Computed values

(001) ZrTiSi4 surface [P2/c], 8.5 Å thin film by r2SCAN => D(E) averaged from about 0.2 eV below to about 0.2 eV above EF 0.498 states/eV per atom
In3Ga3S2Se4 [Cm], ultrathin sheet, 1-layer-thick film by PBE+D3(BJ) => calculated band gap 1.69 eV
CoNiSi4 [Pmmn] by PBE => cell volume per atom 13.0 Å3/atom
InAlPSb [R3m], neutral P monovacancy, 28 atoms per supercell by HSE06 (remark: doubtful) => cell spin magnetic moment 1 μB
Sc3In [Pm-3m], (111) surface, 5.2 Å film by LDA (remark: doubtful: it includes the strain energy of another functional's geometry) => surface energy γ 1.36 J m⁻²
BiSbSe2Te [R3m], sheet, 1 layer by PBE+D3(BJ) => calculated band gap 0.91 eV; vs measured: bulk BiSbSe2Te (phase not stated): band gap 0.3 eV (single crystal, approximate, bulk gap of topological insulator)
Mg4H2O5 [P-3m1], sheet, 2 layers by HSE06@PBE => ionization potential 4.98 eV
Pt4SeS3Te4, ultrathin sheet by PBEsol => calculated band gap 0.91 eV
(11-20) Be2YTaSi2 surface [P-3m1], 7.4 Å thin film by PBEsol => D(E) averaged from about 0.2 eV below to about 0.2 eV above EF 0.504 states/eV per atom
AlB2-type YB2 by LDA+SOC => D(E) averaged from about 0.2 eV below to about 0.2 eV above EF 0.330 states/eV per atom, ⟨vF⟩ 6.038 10⁵ m/s
(11-20) ScAlN2 surface [P3m1], 6.7 Å thin film by PBEsol => electron affinity 2.18 eV
(11-20) Ca2SbCl surface [P3m1], 4.6 Å thin film by HSE06@PBE => calculated direct band gap 2.195 eV
Sc3AlN4 [R-3m], Pb substituting for Sc (site 1 of 2), 1 in 12 by LDA (remark: doubtful: it includes the strain energy of another functional's geometry) => ΔE_sub 7.52 eV
ZrTi2N3 [P-3m1], Nb replacing Ti, 1 in every 8 substituted by vdW-DF-cx (remark: doubtful: it includes the strain energy of another functional's geometry) => ΔE_sub 1.42 eV
Bi3SbS3Te3 [Pm] by PBE+D3(BJ) => unit-cell edge length a 7.190 angstrom, lattice parameter b 4.149 angstrom, length of lattice vector c 9.991 angstrom, ρ 7.048 g/cm³, mean NN distance 2.894 angstrom, β (conventional cell) 103.9 °
In3GaSe3S [P3m1], neutral Ga vacancy, 32-atom cell by PBE+D3(BJ) (remark: doubtful: the moment doesn't fit the electron count, so bands are partly filled on this k-mesh) => calculated largest energy gap near the Fermi level 0.229 eV, calculated ε(lowest unoccupied) − ε(highest occupied) 0.000 eV